DFT results

BEEF-vdW gives Sn$_{2}$MoHfS$_{8}$ (space group C2/m) a density of states within about 0.4 eV of the Fermi level of 0.459 states/eV per atom.
DFT-HSE06 gives ramsdellite-type TiO$_{2}$ (-1% biaxial strain in the (100) plane) a longest distance from O to its first shell of neighbours of 2.072 Å and a strain normal to the (100) plane of 0.842 %.